Calculated properties

SevenNet-l3i5 (machine-learned potential) gives the (11-20) surface of MgScAlO4 (R3m) (8.1 Å film) a surface energy per unit area of 1.20 J m-2. r2SCAN gives KTlTiF6 (P3m1) a mean atomic volume of 15.4 A^3/atom.